Relaxed structures from a DFT study of amorphous Ti30W45N25; melt-quenched

They can include metastable forms, forms that only their symmetry keeps from distorting, and reference structures, such as a clean host or a free molecule. Many lattices were held, and may come from another functional. Learned potentials proposed many of the starting structures, and made any amorphous part.

A cell of the glass (35 N, 42 Ti and 63 W atoms), relaxed in PBEsol with its volume free:
140
Lattice="12.3079 0 0 0 12.3079 0 0 0 12.3079" pbc="T T T"
W 4.489 3.73 0.021
Ti 1.313 11.242 0.044
Ti 1.289 4.072 0.057
Ti 8.561 10.032 0.071
Ti 3.69 9.167 0.176
W 6.643 8.116 0.399
Ti 11.299 9.546 0.356
N 0.96 6.221 0.646
W 9.325 7.356 0.763
W 6.098 10.766 0.971
W 4.694 6.314 1.068
N 11.747 11.381 1.078
N 0.742 2.314 1.151
W 5.254 1.155 1.26
W 11.19 3.328 1.268
W 8.932 4.604 1.336
W 2.492 1.263 1.413
Ti 1.189 8.192 1.395
N 2.201 9.89 1.368
W 7.911 0.255 1.48
N 9.691 9.219 1.623
W 11.609 5.795 1.783
W 6.188 3.955 2.005
W 3.567 11.211 2.042
Ti 11.943 0.795 2.138
Ti 2.179 5.777 2.305
W 7.124 6.46 2.295
W 10.016 11.143 2.293
N 3.68 7.338 2.418
W 5.251 8.77 2.596
Ti 0.729 10.559 2.605
W 3.704 3.415 2.686
Ti 9.099 2.276 2.869
Ti 0.99 3.023 3.084
Ti 11.01 8.662 3.143
Ti 8.08 8.952 3.06
N 11.181 2.455 3.191
N 0.73 8.624 3.441
W 6.075 11.353 3.388
W 6.461 1.735 3.532
N 0.603 5.085 3.46
W 9.594 6.346 3.508
Ti 4.66 6.082 3.822
W 2.699 8.308 3.813
W 4.048 1.021 3.967
W 7.739 4.35 3.99
W 1.503 0.146 4.178
Ti 11.146 4.27 4.202
Ti 0.215 6.827 4.436
W 8.601 12.306 4.378
W 3.675 10.603 4.516
W 10.987 11.2 4.689
W 5.12 3.812 4.93
W 2.156 4.663 4.852
Ti 10.873 1.629 5.023
W 7.209 6.661 5.017
N 8.024 8.541 5.051
N 10.773 6.063 5.175
Ti 5.879 9.022 5.241
N 11.149 9.242 5.229
W 0.938 9.738 5.292
W 2.504 2.246 5.632
Ti 7.851 2.178 5.73
W 2.538 6.881 5.869
Ti 9.92 7.758 5.874
W 5.968 11.961 5.875
N 10.81 3.615 6.128
Ti 9.156 4.866 6.157
Ti 8.341 10.096 6.153
N 7.889 0.09 6.413
W 0.561 0.034 6.524
W 5.09 6.58 6.494
W 4.956 1.999 6.704
W 3.402 9.128 6.657
W 3.144 12.026 6.72
Ti 0.262 2.831 6.815
N 6.427 10.087 6.783
Ti 11.494 5.541 7.042
W 6.597 4.336 7.092
N 11.29 1.231 7.178
W 11.166 9.871 7.222
Ti 9.668 0.004 7.296
N 8.304 3.341 7.463
W 3.927 4.338 7.457
N 9.33 8.92 7.541
W 1.582 4.984 7.579
N 9.692 6.245 7.584
W 0.605 7.838 7.572
Ti 7.909 7.067 7.695
Ti 10.139 2.783 7.854
W 1.459 10.184 8.056
Ti 7.416 1.489 8.187
W 5.668 8.534 8.166
Ti 6.632 11.064 8.427
Ti 2.327 2.182 8.551
W 3.215 7.162 8.662
N 10.631 11.186 8.675
W 4.562 0.531 8.778
Ti 10.389 7.58 8.911
W 11.905 0.42 9.033
W 5.77 5.761 9.1
N 7.335 9.171 9.146
N 8.196 12.111 9.115
W 3.897 10.099 9.277
N 10.145 3.844 9.537
Ti 8.144 4.065 9.477
Ti 8.998 10.256 9.461
W 5.376 2.861 9.634
Ti 12.253 3.751 9.624
W 0.682 6.312 9.634
W 1.983 12.013 9.771
N 7.362 2.331 10.01
W 11.752 10.013 9.977
N 5.429 11.484 10.023
W 3.037 4.547 10.053
N 1.673 3.014 10.485
W 7.975 7.613 10.456
W 1.729 8.84 10.476
N 10.975 1.118 10.563
Ti 7.076 0.337 10.745
W 4.818 7.522 10.7
W 6.238 9.77 10.795
N 9.886 7.244 10.974
W 3.162 1.78 11.106
N 2.823 10.489 11.075
Ti 10.292 5.134 11.235
N 10.107 10.317 11.181
Ti 9.837 2.558 11.284
N 4.507 5.549 11.392
Ti 0.379 1.71 11.507
N 5.28 1.802 11.555
N 11.674 3.588 11.596
N 8.484 4.202 11.642
W 11.85 7.284 11.614
Ti 4.236 11.79 11.62
Ti 6.881 5.473 11.721
W 2.509 6.514 11.701
Ti 7.195 2.667 12.038
Ti 10.317 12.212 11.983
N 8.578 1.099 12.078

A cell of the glass (35 N, 42 Ti and 63 W atoms), relaxed in PBEsol with its volume free:
140
Lattice="12.3442 0 0 0 12.3442 0 0 0 12.3442" pbc="T T T"
W 9.226 0.597 0.09
W 1.344 11.18 0.091
W 9.778 6.674 0.158
N 5.556 1.878 0.413
W 2.091 3.233 0.415
N 3.539 4.704 0.665
W 11.867 9.163 0.736
W 9.368 3.175 0.771
N 7.361 3.767 0.843
W 11.958 4.321 0.766
Ti 5.228 5.769 1.006
W 9.336 9.809 1.11
W 4.956 8.237 1.179
Ti 6.932 10.884 1.221
Ti 3.88 10.602 1.292
W 1.974 5.92 1.446
Ti 4.102 1.196 1.6
N 5.324 11.915 1.65
W 1.905 8.439 1.729
N 2.558 11.914 1.706
W 1.312 1.107 1.752
W 11.389 11.754 1.814
Ti 6.729 2.28 2.009
Ti 7.987 5.289 2.143
N 9.818 6.233 2.131
Ti 11.715 7.011 2.09
W 11.109 1.944 2.429
N 2.677 2.533 2.363
W 7.251 8.161 2.402
W 8.858 0.356 2.597
N 3.8 8.944 2.722
N 9.831 10.882 2.795
N 5.276 5.512 2.921
Ti 1.327 10.863 2.901
Ti 3.971 4.036 3.003
W 10.614 4.568 3.05
N 5.148 1.893 3.208
Ti 1.096 3.618 3.227
Ti 3.694 6.886 3.281
N 2.398 5.205 3.453
Ti 11.146 9.581 3.645
W 8.768 2.736 3.73
N 7.581 6.637 3.662
Ti 5.665 12.178 3.734
Ti 9.52 7.287 3.852
N 11.501 7.633 3.926
W 8.194 10.406 3.92
Ti 5.529 9.294 4.012
Ti 0.851 6.409 4.218
W 0.583 0.673 4.336
Ti 3.296 1.785 4.288
N 12.142 4.605 4.398
Ti 2.822 9.218 4.442
Ti 5.838 6.229 4.692
N 1.423 2.472 4.828
W 6.178 2.62 4.825
W 10.457 0.475 4.887
W 8.249 5.148 4.911
N 4.107 3.544 4.965
N 2.67 7.288 4.957
N 9.466 9.112 4.97
N 4.577 10.872 5.033
W 7.851 0.535 5.292
Ti 11.824 2.876 5.48
Ti 3.17 5.342 5.629
W 0.275 10.481 5.591
N 5.75 8.177 5.686
W 2.686 11.704 5.71
W 10.962 5.434 5.793
Ti 10.922 8.099 6.037
Ti 7.781 8.591 6.066
N 0.035 6.715 6.161
N 2.129 9.703 6.186
W 9.028 3.062 6.27
W 9.848 10.724 6.296
W 4.964 0.375 6.444
N 4.906 5.456 6.521
Ti 1.621 7.745 6.566
Ti 1.925 2.083 6.667
Ti 4.969 9.81 6.734
Ti 4.425 3.109 6.942
W 6.674 4.512 6.989
W 0.045 12.334 7.162
N 0.303 3.081 7.28
W 8.929 5.979 7.285
Ti 5.924 7.083 7.368
W 6.91 1.772 7.492
N 2.346 6.118 7.473
W 7.626 11.189 7.539
W 9.812 1.13 7.566
N 7.788 7.568 7.907
W 10.94 3.882 8.078
W 11.661 9.758 8.146
Ti 1.91 10.032 8.092
Ti 1.239 4.653 8.156
W 2.861 0.234 8.371
Ti 4.005 5.622 8.418
W 9.282 8.919 8.39
N 0.588 8.348 8.549
N 3.739 10.588 8.501
W 0.44 1.868 8.974
Ti 8.508 3.571 9.015
Ti 11.386 6.763 9.038
N 9.769 5.311 9.066
W 5.586 11.269 9.075
Ti 10.041 11.504 9.135
Ti 1.868 7.154 9.216
Ti 4.178 8.72 9.169
W 6.766 8.86 9.18
W 4.977 1.431 9.471
N 6.943 2.248 9.529
W 3.055 3.124 9.478
W 6 4.038 9.54
Ti 7.913 0.565 9.739
Ti 8.396 6.624 9.798
W 0.555 11.787 9.852
N 0.857 5.687 9.969
N 3.589 7.04 10.078
W 10.383 1.91 10.241
N 4.282 4.662 10.271
W 0.616 9.223 10.572
W 3.249 11.01 10.593
W 0.399 3.854 10.693
W 5.497 6.742 10.75
W 10.168 8.768 10.81
W 7.976 10.511 10.865
W 10.181 4.508 10.99
W 2.401 1.222 11.119
Ti 2.754 5.499 11.183
W 5.45 9.603 11.414
W 10.97 11.222 11.533
Ti 7.094 2.303 11.584
N 7.464 0.084 11.711
W 7.5 5.053 11.671
W 0.164 6.691 11.707
W 2.909 8.356 11.702
Ti 5.496 0.027 11.803
Ti 4.553 3.332 11.844
W 12.06 1.399 12.086
W 7.512 8.007 12.141

A cell of the glass (35 N, 42 Ti and 63 W atoms), relaxed in PBEsol with its volume free:
140
Lattice="12.3431 0 0 0 12.3431 0 0 0 12.3431" pbc="T T T"
N 1.97 12.315 0.147
Ti 6.735 2.947 0.205
Ti 12.306 3.353 0.168
Ti 5.671 7.858 0.519
W 8.519 0.907 0.646
Ti 9.557 3.845 0.672
Ti 0.283 6.253 0.674
Ti 2.147 8.629 0.884
W 9.87 11.05 0.922
N 5.011 5.986 0.988
N 5.887 9.827 1.131
W 0.406 11.405 1.187
Ti 7.172 5.66 1.349
W 2.008 1.681 1.364
Ti 11.661 8.828 1.403
W 4.806 1.268 1.533
Ti 3.117 11.393 1.489
N 8.17 2.68 1.587
N 2.181 6.623 1.589
Ti 11.192 1.039 1.698
Ti 4.75 4.059 1.655
W 2.064 4.423 1.848
N 9.141 5.321 1.946
W 6.403 11.672 1.915
N 11.002 3.173 1.991
N 7.227 7.468 2.019
W 7.795 9.384 2.077
N 11.494 7.01 2.299
N 2.977 9.613 2.34
Ti 9.33 7.242 2.38
Ti 3.89 6.552 2.694
N 3.175 0.648 2.78
N 6.414 4.267 2.751
Ti 4.82 9.399 2.764
Ti 11.005 5.101 2.925
W 6.672 2.245 3.057
W 8.881 11.948 3.095
W 9.411 2.441 3.22
Ti 0.232 2.784 3.184
N 3.639 4.509 3.255
W 1.085 6.999 3.273
W 11.309 10.772 3.306
W 1.46 9.574 3.633
Ti 3.358 2.477 3.722
W 8.076 4.922 3.695
Ti 1.374 0.055 3.789
N 4.703 7.882 4.035
Ti 6.743 7.547 4.136
W 11.315 8.162 4.149
Ti 4.273 11.942 4.215
N 0.04 4.354 4.305
W 6.918 10.566 4.433
Ti 5.303 4.488 4.507
W 9.177 9.382 4.455
W 2.21 4.918 4.664
Ti 10.919 0.694 4.791
N 0.417 1.536 4.779
W 7.945 0.757 5.173
N 9.564 2.099 5.286
W 3.149 7.316 5.306
W 5.523 1.756 5.355
W 9.342 6.42 5.393
N 2.565 12.227 5.444
W 11.918 5.861 5.511
W 4.872 9.364 5.505
Ti 8.19 3.429 5.761
Ti 0.408 3.197 5.896
W 11.802 10.578 5.995
W 0.824 8.046 6.141
Ti 2.27 10.364 6.235
W 6.913 5.782 6.437
Ti 1.043 0.721 6.543
W 9.037 11.209 6.572
W 2.949 3.183 6.711
Ti 7.682 8.723 6.713
N 10.792 12.32 6.668
W 3.84 0.59 6.812
W 4.17 5.553 6.828
W 10.52 8.349 6.781
W 6.018 11.32 6.825
N 8.891 5.073 6.896
Ti 9.889 1.643 7.448
N 11.689 2.519 7.406
W 5.491 3.39 7.37
Ti 10.772 4.458 7.438
W 1.339 5.344 7.415
W 5.356 7.795 7.432
N 0.778 11.329 7.539
Ti 7.036 1.31 7.693
N 10.802 10.04 7.877
N 7.733 10.458 7.897
W 2.539 7.521 8.066
W 8.095 3.829 8.353
W 8.962 6.506 8.447
W 3.745 9.859 8.463
W 11.662 6.806 8.647
Ti 0.507 9.534 8.589
Ti 11.241 11.824 8.645
Ti 0.655 2.946 8.852
N 12.238 4.809 8.879
W 2.195 11.886 8.904
W 6.203 5.585 8.991
W 3.192 2.001 9.109
Ti 6.509 9.613 9.227
W 5.074 12.167 9.239
W 3.544 4.679 9.313
N 9.843 0.809 9.37
W 9.97 9.018 9.417
Ti 8.355 11.655 9.589
N 6.861 0.931 9.655
W 5.734 2.738 9.961
N 2.85 6.42 10.051
W 4.687 7.411 10.052
Ti 10.73 4.023 10.167
Ti 8.432 2.039 10.299
Ti 1.023 5.569 10.426
W 7.62 7.387 10.549
N 8.379 9.555 10.463
N 11.953 2.471 10.591
W 2.195 8.282 10.563
N 6.111 11.092 10.563
W 8.013 4.751 10.797
N 5.998 8.623 11.002
Ti 0.928 1.049 11.093
W 12.087 8.224 11.067
W 1.646 10.727 11.119
W 10.157 6.451 11.172
W 11.414 10.762 11.231
W 10.63 0.919 11.262
Ti 4.404 10.026 11.287
W 3.587 0.718 11.398
W 5.524 5.075 11.468
W 6.262 0.474 11.634
W 3.065 3.333 11.629
Ti 7.135 10.167 11.9
N 11.211 4.954 11.979
N 3.725 8.173 12.005
W 9.457 8.762 12.144
N 1.572 4.72 12.174
Ti 3.223 6.14 12.243
